DFT results

[r²SCAN+rVV10] amorphous Si₃N₄ slab terminated by NH₂ (4.3 nm⁻²) and NH (4.3 nm⁻²), Cl atom (bonded to Si; accepting an H bond from N; Cl-Si 2.08 Å; one of 2 alike) of intact adsorbed SiHCl3, coverage 0.86 per nm² (remark: one small patch, and a learned potential made the glass; the surface is metastable, as it has a lower form): hydrogen-bond distance to the H of the donor N–H group = 2.55 Å, z − z(top heavy atom of the adsorbate-free surface) = 1.3 Å